Simulation summary

CH3CCHC(CH3)O* + O* formation from acetylacetonate (acac*) on Al/Co-terminated CoAl(110), acac: acetylacetonate
functional: harmonic transition-state theory on optB88-vdW//rev-vdW-DF2
remark: the same calculation in rev-vdW-DF2 missed its lab check on barriers
log10 of the forward rate constant in s⁻¹ (200 °C): 8.8
log10 of the forward rate constant in s⁻¹ (300 °C): 9.6
log10 of the forward rate constant in s⁻¹ (400 °C): 10.1
log10 of the backward rate constant in s⁻¹ (300 °C, per site at unit coverages): 5.8